Crystal; Case; Method; Remark; Infrared intensity per cell for polarization perpendicular to the surface [km/mol]
hydroxylated (101) face of α-cristobalite SiO2 with 4.9 OH nm⁻² present as single silanols; "band of the Si-O stretch of OH bonded to Si (mixed with the bend of OH bonded to Si; motion of the slab's own bonds; 5 modes per cell) at the reacting site before the step Y-O-H* + HfCl4 → Y-O-HfCl3* + HCl (earlier: YCp3 binds at O-H and loses Cp as CpH, then H2O replaces the grafted group's Cp with OH, releasing CpH (twice)), in-plane cell area of 1.6 nm²"; DFT-PBEsol; "not checked against measurements; one OH had gained or lost an atom beforehand, which the equation doesn't show"; 190